Simulation summary

zinc-blende gallium antimonide (F-43m), neutral Ga self-interstitial, Sb-rich limit, 32-atom supercell | PET-MAD-S 1.6 (machine-learned potential) | formation energy 2.24 eV
stolzite (lead tungstate), (001) facet, 8.9-Å-thick slab | WC | surface energy 0.36 J/m²